{"formula": "Br4 Cu1 Ga1", "sg": "C2/m", "xc": "LDA", "lowest optical phonon at the zone centre (negative if imaginary) [cm⁻¹]": 52.40}
{"formula": "alpha-zirconium", "sg": "P63/mmc", "xc": "PBE", "lowest optical phonon at the zone centre (negative if imaginary) [cm⁻¹]": 75.40}
{"formula": "Al1 C1 Ni3", "sg": "Pm-3m", "xc": "r²SCAN", "lowest optical phonon at the zone centre (negative if imaginary) [cm⁻¹]": 110.3}
{"formula": "Au3 Cu3 Sn2", "sg": "Amm2", "xc": "PET-OMat-S (machine-learned potential)", "lowest optical phonon at the zone centre (negative if imaginary) [cm⁻¹]": 21.17}
{"formula": "Ag1 Na3 O1", "sg": "Pm-3m", "case": "-1.6% biaxial strain in the (001) plane", "xc": "MACE-MPA-0 (machine-learned potential)", "lowest optical phonon at the zone centre (negative if imaginary) [cm⁻¹]": 79.69}
{"formula": "Cs2 I3 Na1", "sg": "P-3m1", "xc": "PET-MAD-S 1.6 (machine-learned potential)", "lowest optical phonon at the zone centre (negative if imaginary) [cm⁻¹]": 34.97}
{"formula": "cubic ZrO2", "sg": "Fm-3m", "xc": "PBE", "lowest optical phonon at the zone centre (negative if imaginary) [cm⁻¹]": 220.5}
{"formula": "CaPbTe2", "sg": "P4/mmm", "case": "+0.8% biaxial strain in the (001) plane", "xc": "PBE", "lowest optical phonon at the zone centre (negative if imaginary) [cm⁻¹]": 25.33}
{"formula": "Bi1 La1 Li2 S4", "sg": "C2/m", "xc": "PET-MAD-S 1.6+D3(BJ) (machine-learned potential)", "lowest optical phonon at the zone centre (negative if imaginary) [cm⁻¹]": 47.46}
{"formula": "Mo1 Ni6 Si6", "sg": "P6/mmm", "xc": "r²SCAN", "lowest optical phonon at the zone centre (negative if imaginary) [cm⁻¹]": -55.29}
{"formula": "SrCaScGeO6", "sg": "F-43m", "xc": "MACE-MPA-0 (machine-learned potential)", "lowest optical phonon at the zone centre (negative if imaginary) [cm⁻¹]": -141.5}
{"formula": "VMoCSi", "sg": "P3m1", "xc": "MACE-MPA-0 (machine-learned potential)", "lowest optical phonon at the zone centre (negative if imaginary) [cm⁻¹]": 150.5}
{"formula": "C", "case": "sheet, -1.6% biaxial strain in its plane", "xc": "WC", "lowest optical phonon at the zone centre (negative if imaginary) [cm⁻¹]": 871.6}
{"formula": "La3YC", "sg": "Pm-3m", "xc": "PET-MAD-S 1.6 (machine-learned potential)", "lowest optical phonon at the zone centre (negative if imaginary) [cm⁻¹]": 62.15}
{"formula": "Ag1 Mo1", "sg": "P-6m2", "xc": "PW91", "lowest optical phonon at the zone centre (negative if imaginary) [cm⁻¹]": 87.36}
{"formula": "cuprite (copper(I) oxide)", "case": "+0.75% uniaxial strain along [001]", "xc": "PBE+D3(BJ)", "lowest optical phonon at the zone centre (negative if imaginary) [cm⁻¹]": 63.08}